{"compound": "BaMoO8SrW", "space_group": "I-4, no. 82", "method": "PBEsol", "polycrystalline shear wave velocity [km/s]": 2.243, "Θ_D (elastic) [K]": 300.1}